Calculated properties

At the rev-vdW-DF2//r2SCAN+rVV10 level, the removal of one surface atom as NO(g) on initially bare ZrN(100), after replacing 2.4 N per nm² by 2 O each (0.84 nm² cell) (remark: not checked against measurements; a rebuilt layer, which a real surface needn't reach; an upper bound) shows a removal energy (at the easiest site found, with any ligands taken from the surface) of 8.01 eV. At the harmonic transition-state theory on RPBE//rev-vdW-DF2 level, CHCHCHCHCH* → CHCHCH* + C2H2* on Co/Si-terminated CoSi2(110) shows a log10 of the forward rate constant in s⁻¹ (200 °C) of 3.0, a log10 of the forward rate constant in s⁻¹ (300 °C) of 4.7, a log10 of the forward rate constant in s⁻¹ (400 °C) of 5.9 and a log10 of the backward rate constant in s⁻¹ (300 °C, per site at unit coverages) of -2.7. According to PBEsol ΔSCF on r2SCAN+rVV10 geometries, a surface Si atom (bonded to 3 C, and to Cl of the adsorbate; 0.2 Å below the adsorbate-free surface's top heavy atom; one of 2 alike) beside reacted SiCl4 (split into Cl3Si (on C and Si) and Cl (on Si)) on bare (11-20) face of 4H-SiC (coverage 0.93 per nm²) (remark: its lab check passed, but had no case like this; other products may be lower) has a core-level Si 2p3/2 binding energy (from the vacuum level of the adsorbate-free surface, calibrated to one measured line) of 105.83 eV and a core-level Si 2p3/2 binding-energy shift (relative to the substrate's own line) of 0.27 eV. According to HSE06, the Si–Li complex (SiAl–LiAl) in wurtzite aluminium nitride (P6_3mc, hexagonal) (charge 0, spin 1/2, about C1 symmetry, nucleus: Al with 4 N at 1.87 to 1.91 Å, 1.89 Å from the atom with the most spin, the lower in isotropic coupling's size of 2 such) has a quadrupole coupling eQVzz/h of ²⁷Al of 5.49 MHz, a field-gradient asymmetry η of 0.48, a net spin on the atom (in its Voronoi cell) of -0.003 electrons, a net s spin on the atom (in its PAW sphere) of -0.003 electrons, a net p spin on the atom (in its PAW sphere) of -0.005 electrons and a net d spin on the atom (in its PAW sphere) of 0.003 electrons. According to PBEsol, the band of the C-H stretch of CH3 bonded to three Ru (the lower in wavenumber of 2 such; one mode per cell) at the reacting site after the step AlMe3 → AlMe2* + Me* on Ru(0001), with a quarter layer of O in hcp hollows (2×2) (1.0 nm² cell) (remark: the product may have lower forms) has a mean length of the stretching bonds of 1.165 Å. According to r²SCAN, substitutional P on the Ti site in amorphous Ru50Ti50 (mean over sites) (remark: a learned potential made the glass) has a Bader charge of P of -0.75 e, a Bader volume of P of 14.9 Å³, a magnetic moment of P of 0 μB and a distance from P to its nearest atom of 2.35 Å. At the r2SCAN ΔSCF on r2SCAN+rVV10 geometries level, a Sn atom (in C6H18N3Sn; bonded to 3 N, and to 2 O of the surface) of the adsorbed product of the step O-H* + Sn(NMe2)4 → O-Sn(NMe2)3* + HNMe2 on hydroxylated monoclinic HfO2(-111), with 2.3 terminal OH and 2.3 bridging OH per nm² (coverage 0.76 per nm²) (remark: its lab check passed, but had no case like this; its calibration, in a metal, may not carry over; the product may have lower forms) shows a core-level Sn 3d5/2 binding energy (from the vacuum level of the adsorbate-free surface, calibrated to one measured line) of 491.37 eV. According to rev-vdW-DF2, WF6 adsorbed on the Si-terminated (112) surface of tetragonal WSi2 precovered with Si at 14.5 nm⁻² (1.24 nm² cell) (remark: an adsorbed state may be short-lived; the search may have missed a lower arrangement of the layer) has a net Bader charge on the adsorbate of -0.35 e, a work function change on adsorption of 0.63 eV and a highest harmonic wavenumber of the adsorbate of 688 cm-1. At the r2SCAN with semicore states level, an O atom (bonded to 3 In at 2.02 to 2.16 Å) in amorphous In-Zn oxide (In:Zn = 5:1) (defect-free, quenched sample 7) (remark: such values missed their lab check; a learned potential made the glass) shows a quadrupole coupling C_Q of ¹⁷O of 5.11 MHz. At the binary-encounter-Bethe (BEB) theory on G0W0 levels//ωB97X-D3(BJ) level, gaseous SiF(NCO) (name: fluoro(isocyanato)silicon) (remark: this method missed its lab check) shows a peak total electron-impact ionization cross section of 8.50 Å². At the harmonic transition-state theory on r2SCAN+rVV10//rev-vdW-DF2 level, the conversion of adsorbed CH2C(O)CHC(CH)O and adsorbed oxygen into adsorbed CHC(O)CHC(CH)O and adsorbed OH on Ir(100) (remark: the same calculation in rev-vdW-DF2 missed its lab check on barriers) shows a log10 of the forward rate constant in s⁻¹ (200 °C, per site at unit coverages) of 1.1, a log10 of the forward rate constant in s⁻¹ (300 °C, per site at unit coverages) of 3.2, a log10 of the forward rate constant in s⁻¹ (400 °C, per site at unit coverages) of 4.6 and a log10 of the backward rate constant in s⁻¹ (300 °C, per site at unit coverages) of 1.6. At the PBEsol on r2SCAN geometries level, In diffusing by the vacancy mechanism in ruthenium monoaluminide (Pm-3m, cubic) (on Ru's site, paired with a vacancy of Ru) (remark: not checked against measurements; an upper bound; activation energies built on it missed their lab check) shows a migration barrier (in all three dimensions) of 2.53 eV and a top of the highest hop in which the guest moves (above the lowest guest-vacancy pair) of 1.99 eV. At the ωB97M-V/C-PCM//B3LYP-D4 level, Y–O bond cleavage in Y(OH)2(H2O)-OY(OH)2(H2O) (a cluster model of Y2O3) by HF together with H3O⁺ in aqueous solution (3 further explicit waters, etchant at 1 mol/L, its parts already together, a path on which the metal first binds the new group) (remark: this method missed its lab check; the change with temperature is unreliable; the metal has fewer neighbors than in many solids, so may react far more easily than its film; the metal may hold too few waters; ωB97M-V's barriers on metals are below measured ones; forms with a further bridge, which can be much lower, were left out) shows a log10 of the Eyring rate per bond in s⁻¹ (80 °C, 1 mol/L of preassociated etchant) of 4.6. At the r²SCAN level, a Zn atom (bonded to 3 O; to 4 O without the defect; 2.34 Å from the defect) at an O vacancy holding two H (charge +2; as one H on metal and a hydroxyl; the missing O was bonded to 2 In and 1 Zn; nearest metals In at 1.8 Å, Zn at 2.5 Å, Zn at 2.7 Å, In at 2.8 Å and Zn at 3.2 Å) in a-In–Ga–Zn–O with cation ratio In:Ga:Zn = 2:1:2 (remark: not checked against measurements; a learned potential made the glass; the structure isn't a minimum in HSE06; includes a lasting rearrangement of the glass; without the cell's charged background, about 0.2 eV higher per unit of positive charge; with the core hole its sign may differ) shows an initial-state Zn 1s binding-energy shift (relative to its element's mean in the defect-free film) of 0.50 eV and an initial-state Zn 1s binding-energy shift (relative to the same atom without the defect) of 0.57 eV. According to PBEsol on HSE06 geometries, the Mg–Ge complex (MgZr–GeZr) in monoclinic zirconium oxide (P2_1/c, monoclinic) (charge -1, spin 1/2, about C1 symmetry, nucleus: Zr with 7 O at 2.09 to 2.21 Å, 3.12 Å from the atom with the most spin) (remark: this charge is never the stable one; the isotropic part lacks core polarization) has an axial ⁹¹Zr hyperfine coupling b (A∥ = a + 2b) of 0.23 MHz. According to transition-state theory on PBEsol with r2SCAN+rVV10's prefactor, a single Ni adatom on the Au(111) surface (remark: the same calculation in r2SCAN+rVV10 missed its lab check on barriers; the prefactor is assumed, and may be tenfold off) has a rate per path of exchange with a surface atom (25 °C) of 0.00068 s⁻¹, a rate per path of exchange with a surface atom (100 °C) of 0.96 s⁻¹, a rate per path of exchange with a surface atom (250 °C) of 3700 s⁻¹ and a rate per path of exchange with a surface atom (400 °C) of 360000 s⁻¹. At the transition-state theory on r2SCAN+rVV10 level, the reaction Si-Si + HBr → Si-Br + H-Si of one molecule with one Si-Si bond in a-Si:H supercell of composition H12Si108 (hydrogen atomic fraction 10%) (at one 2.33 Å bond picked for a low transition state, with the attacked Si bonded to 4 Si, and the leaving Si to 4 Si at angles of 89°, 111° and 134° to the bond) (remark: not checked against measurements; a learned potential made the glass; other bonds change too; some cells of the glass have a lower form; may be several orders of magnitude too high; the attacked bond doesn't fully break; no tunnelling or back reaction) shows a log10 of the rate per bond in s⁻¹ (in equilibrium with the gas at 1 bar, 25 °C) of 7.6. According to LAK on r2SCAN geometries, an O atom (bonded to 1 In and 2 Ga at 1.86 to 2.16 Å) in a-In–Ga–Zn–O with cation ratio In:Ga:Zn = 2:3:1 (defect-free, quenched sample 7) (remark: such values missed their lab check; a learned potential made the glass) has a quadrupole coupling C_Q of ¹⁷O of 5.14 MHz. According to BEEF-vdW on rev-vdW-DF2 geometries, an ordered monolayer of the carboxylic acid C7HF5O2 (R-COOH → RCOO* + ½ H2, R = pentafluorophenyl) on bare Ta(110) (3.72 molecules per nm², 2 per cell) (remark: not checked against measurements; a carboxylate has bent over, and binds through its carbon too) has a reaction energy per molecule (from the uncoated surface and the gas, negative if favourable) of -3.28 eV. According to r²SCAN, an O atom (bonded to 1 Ga and 3 Zn; 3.26 Å from the defect) at an O vacancy (charge +2; the missing O was bonded to 4 Zn; nearest metals Zn at 2.2 Å, Zn at 2.5 Å, Zn at 2.6 Å, Ga at 3.3 Å and Ga at 3.6 Å) in a-In–Ga–Zn–O with cation ratio In:Ga:Zn = 1:1:2 (remark: such values missed their lab check; a learned potential made the glass) has a quadrupole coupling C_Q of ¹⁷O of 2.89 MHz and a field-gradient asymmetry η of 0.89. According to r2SCAN ΔSCF on HSE06 geometries, an O atom (bonded to 2 Si at 1.62 to 1.66 Å with an angle of 135°; 3.5 Å from the defect's centre; 0.5 Å into the amorphous SiO2 from the interface) at a Si dangling bond (backed by three Si, a centre of the Pb family) (charge -1; 0.7 Å into the Si from the interface) in a stack of SiO2 on Si(111) (remark: atoms' shifts narrowly missed their lab check; one small model of the interface) has a core-level O 1s binding-energy shift (relative to the same atom without the defect) of -0.47 eV. According to DD-PBE0 on HSE06 geometries, an interstitial Rh atom (Rh_i) in diamond cubic elemental silicon (charge +1, spin 1, about Td symmetry, nucleus: Si with 4 Si at 2.33 to 2.35 Å, 4.82 Å from the atom with the most spin, mean of 4 alike) has a net spin on the atom (in its Voronoi cell) of 0.002 electrons. At the TASK on r2SCAN+rVV10 geometries level, an orthorhombic (Pca2_1) ZrO2(111) ferroelectric capacitor with Ru(0001) electrodes at zero bias (6 cation planes thick, hcp Ru strained to fit the film, abrupt single-domain model, polarization counted from cubic fluorite, with 1/2 O removed for each outermost cation at its top interface, polarized away from the top interface) (remark: not checked against measurements) shows a shift of the top interface's electron barrier from the stoichiometric interface's of -0.21 eV. At the rev-vdW-DF2 level, the band of the antisymmetric N-C stretch of CH3 bonded to N (mixed with the rock of CH3 bonded to N; the lower in wavenumber of 2 such; one mode per cell) at the reacting site after the step SiMe3* → SiMe2* + Me* (earlier: SiMe3(NMe2) dissociates at its bond to NMe2) on bare Al(111) (1.1 nm² cell) (remark: the product may have lower forms) shows a mean length of the stretching bonds of 1.482 Å. According to rev-vdW-DF2, the reaction NiCp(NO)* → Ni(cyclo[CCHCHCHCH])(NO)* + H* on Ni-terminated δ-Ni2Si(100) (axes b < a < c) precovered with 7.6 H per nm² (1.05 nm² cell) (remark: this method missed its lab check on clean surfaces' barriers; the barrier may be too high, as the path starts above the reactants' lowest state; the layer rearranges into a higher form than its reference, and a lower one may exist) has an energy of the transition state relative to the gas-phase reactant of -0.62 eV and an energy of the transition state less that on the clean surface, both relative to the gas of 1.25 eV. At the PBE0-D3(BJ)//ωB97X-D3(BJ) level, the gas-phase protolysis PtF6 + CH3SH → Pt(CH3S)F5 + HF (remark: the same calculation in ωB97M-V missed its lab check on transition metals' reaction enthalpies; a species has a lower, rearranged form; strong spin-orbit coupling is left out; a species is a high-lying triplet, not what would really form) shows a reaction enthalpy at 298 K of -261.8 kJ/mol. According to RPBE ΔSCF on r2SCAN+rVV10 geometries, a C atom (bonded to 3 H and C; one of 6 alike) of intact adsorbed SiH2(NHtBu)2 on clean (110) surface of molybdenum (coverage 0.65 per nm²) (remark: not checked against measurements; at best metastable, as a reacted form is lower) has a core-level C 1s binding-energy shift (relative to C bonded to 3 H and C in gaseous SiH2(NHtBu)2, after adding the adsorbate-free surface's work function) of -1.00 eV. According to r2SCAN + transition-state theory with r2SCAN vibrations, Al3Hf (I4/mmm, tetragonal) (0.2 at.% excess Hf, D022 structure) (remark: this method missed its lab check on diffusion in compounds; a lower path may exist) has a Arrhenius activation energy at 300 °C of the net-transport (not tracer) diffusivity of Hf (in the basal plane) of 2.61 eV, a log10 of the net-transport (not tracer) diffusivity of Hf in cm²/s at 100 °C (in the basal plane) of -39.6, a log10 of the net-transport (not tracer) diffusivity of Hf in cm²/s at 300 °C (in the basal plane) of -27.3, a log10 of the net-transport (not tracer) diffusivity of Hf in cm²/s at 400 °C (in the basal plane) of -23.9, a prefactor of the net-transport (not tracer) diffusivity of Hf (in the basal plane) of 4e-05 cm²/s and an activation volume of the net-transport (not tracer) diffusivity of Hf (in the basal plane) of 0.34 atomic volumes. According to ωB97X-D3(BJ), an intermediate in the gas-phase ligand-exchange reaction NbF5 + Ga(CH3)3 → Nb(CH3)F4 + Ga(CH3)2F (singlet, with both the old and the new bonds) has a Ga-F distance (bond that the reaction forms) of 2.00 Å and a Ga-F Mayer bond order (bond that the reaction forms) of 0.35. According to PBEsol ΔSCF on r2SCAN geometries, the Zr–Hf complex (ZrAl–HfAl) in α-aluminium oxide (charge -2, atom: O with 2 Al at 1.73 to 1.78 Å, 1 Hf at 2.11 Å and 1 Zr at 2.13 Å, 2.1 Å from the defect) (remark: such values missed their lab check) has a core-level O 1s binding-energy shift (relative to the perfect crystal) of -1.74 eV. At the TASK level, interstitial H near the interface of SiO2 on relaxed Si0.25Ge0.75(001) (0.4 Å into the Si0.25Ge0.75 from interface 1, bonded to 2 Si at charge +1, bonded to 1 Si at charge -1) (remark: one site in one model; shallow levels aren't counted; its rebonding leaves an atom further out short of a bond) shows a stable charge with the Fermi level at the VBM of Si0.25Ge0.75 of 1 e and a stable charge with the Fermi level at the CBM of Si0.25Ge0.75 of -1 e. At the r2SCAN+rVV10 level, the removal of one surface atom as NbI3(g) on niobium (110) surface, bare before adsorption, with 9.8 × 10¹⁴ I atoms/cm² adsorbed (0.92 nm² cell) (remark: not checked against measurements; a rebuilt layer, which a real surface needn't reach; an upper bound) shows a removal energy (at the easiest site found, with any ligands taken from the surface) of 3.08 eV.